1. NaMnGe2O6 (C2/c), element: Na: r²SCAN hull distance of the fully Na-depleted structure 123 meV atom⁻¹